DFT results

CoMo3 (Immm), +1% uniaxial strain along [001]; r2SCAN; maximum first-shell bond length around cobalt 3.129 Å
WMoIrCo (Pmmm), -1.2% biaxial strain in the (001) plane; r2SCAN; maximum first-shell bond length around cobalt 2.699 Å; out-of-plane strain ε⊥ for the (001) orientation 0.986 %
NbCoMo4 (Cmm2); r2SCAN; maximum first-shell bond length around cobalt 2.871 Å
Nb10CoRh (C2/m), +1.5% biaxial strain in the (100) plane; PBEsol; maximum first-shell bond length around cobalt 2.775 Å; out-of-plane strain ε⊥ for the (100) orientation -1.536 %
L12 Ni3Co (Pm-3m), +2.4% biaxial strain in the (001) plane, other dimensions held; r2SCAN; maximum first-shell bond length around cobalt 2.526 Å